Calculated properties

* tetragonal Cu9Ga2Zn (P4/mmm): DFT (r2SCAN) (remark: metallic, and in good metals electrons carry most of the heat) ratio of bulk to shear moduli (K/G) 3.20, longitudinal wave velocity 4.87 km s⁻¹, sound velocity v_T (shear mode) 2.29 km s⁻¹, mean sound velocity v_m 2.57 km s⁻¹, characteristic Debye temperature Θ 334 K, κ_min 1.0 W/m-K